Calculated properties

tetragonal LaCoZnGa2 (I-4m2) | r²SCAN | density of states within about 0.2 eV of the Fermi energy 0.470 states/eV per atom | spin polarization P close to the Fermi level -1.93 % | maximum site-projected spin moment 1.786 μB
hexagonal ZrNbAlC (P63mc) | GGA-PBEsol | density of states within about 0.2 eV of the Fermi energy 0.328 states/eV per atom | G_Hill 108.0 GPa | aggregate Young's modulus Y (VRH) 264.4 GPa | C11 303.9 GPa | C12 87.88 GPa | C13 98.60 GPa
Cu3Au-type TaIr3 | rMS-RPBEl | density of states within about 0.2 eV of the Fermi energy 0.340 states/eV per atom | mean carrier speed at the Fermi energy 6.334 10⁵ m/s
TiRu2Al3 (P4/mmm), on the lattice of TiCo2Al3 | GGA-PBEsol | density of states within about 0.2 eV of the Fermi energy 0.782 states/eV per atom | direction-averaged Drude plasma frequency 5.510 eV | in-plane Drude plasma frequency 5.884 eV | intraband plasma frequency ωp (E ∥ c) 4.676 eV | directionally averaged resistivity–mean free path product 7.669 10⁻¹⁶ Ω m² | basal-plane ρλ 6.586 10⁻¹⁶ Ω m²